{"compound": "reaction Ru(PhEt)(chd)* + O* → Ru(cyclo[CH2CHCHCHCHCH])(PhEt)* + OH* on Ru(0001) precovered with 7.5 O per nm²", "system": "1.59 nm² cell, PhEt: ethylbenzene, chd: 1,3-cyclohexadiene", "method": "rev-vdW-DF2", "C-H bond length in the transition state (breaking bond) [angstrom]": 1.40, "TS H···O distance (bond formation) [angstrom]": 1.21, "TS imaginary mode frequency with a frozen slab (absolute value) [cm-1]": 1337, "net charge on the adsorbate at the saddle point (Bader partitioning) [e]": -0.02, "ZPE correction to the forward barrier [eV]": -0.09}
{"compound": "reaction Mo(N(CH3)2)* → Mo(CH3NCH2)* + H* on Mo(321)", "method": "rev-vdW-DF2", "C-H bond length in the transition state (breaking bond) [angstrom]": 1.54, "TS imaginary mode frequency with a frozen slab (absolute value) [cm-1]": 1004, "net charge on the adsorbate at the saddle point (Bader partitioning) [e]": -0.40, "ZPE correction to the forward barrier [eV]": -0.14}
{"compound": "C₂H₄* dissociation to CH₂CH* and H* on the Mo/N termination of β-Mo₂N(001)", "method": "rev-vdW-DF2", "C-H bond length in the transition state (breaking bond) [angstrom]": 1.74, "TS imaginary mode frequency with a frozen slab (absolute value) [cm-1]": 701, "net charge on the adsorbate at the saddle point (Bader partitioning) [e]": -0.96, "ZPE correction to the forward barrier [eV]": -0.12}
{"compound": "*CHCH(O)CHC + *O → *CCHCH(C)O + *OH on Ir(111)", "method": "rev-vdW-DF2", "remark": "a much lower path may exist", "C-H bond length in the transition state (breaking bond) [angstrom]": 1.32, "TS H···O distance (bond formation) [angstrom]": 1.28, "TS imaginary mode frequency with a frozen slab (absolute value) [cm-1]": 1387, "net charge on the adsorbate at the saddle point (Bader partitioning) [e]": -1.38, "ZPE correction to the forward barrier [eV]": -0.15}
{"compound": "bond-breaking step HCOOH* → COOH* + hydrogen adatom on rhodium (111) with a preadsorbed CO density of 9.9 nm⁻²", "system": "supercell area of 1.01 nm²", "method": "rev-vdW-DF2", "C-H bond length in the transition state (breaking bond) [angstrom]": 1.27, "TS imaginary mode frequency with a frozen slab (absolute value) [cm-1]": 208, "net charge on the adsorbate at the saddle point (Bader partitioning) [e]": -0.05, "ZPE correction to the forward barrier [eV]": -0.15}
{"compound": "the reaction CH2NH* → CHNH* + H* on Si-terminated ZrSi2(021) (axes c < a < b)", "method": "rev-vdW-DF2", "C-H bond length in the transition state (breaking bond) [angstrom]": 1.59, "TS imaginary mode frequency with a frozen slab (absolute value) [cm-1]": 966, "net charge on the adsorbate at the saddle point (Bader partitioning) [e]": -1.41, "ZPE correction to the forward barrier [eV]": -0.19}
{"compound": "cyclo[CH₂CH₂CH₂CH₂CHCH](a) → cyclo[CH₂CH₂CH₂CHCHCH](a) + H(a) step on a Mo₅Si₃(110) slab with Si termination", "method": "rev-vdW-DF2", "C-H bond length in the transition state (breaking bond) [angstrom]": 1.57, "TS imaginary mode frequency with a frozen slab (absolute value) [cm-1]": 920, "net charge on the adsorbate at the saddle point (Bader partitioning) [e]": -1.45, "ZPE correction to the forward barrier [eV]": -0.15}
{"compound": "the reaction CH2NH* → CHNH* + H* on Pt(111)", "method": "rev-vdW-DF2", "C-H bond length in the transition state (breaking bond) [angstrom]": 1.36, "TS imaginary mode frequency with a frozen slab (absolute value) [cm-1]": 663, "net charge on the adsorbate at the saddle point (Bader partitioning) [e]": -0.04, "ZPE correction to the forward barrier [eV]": -0.18}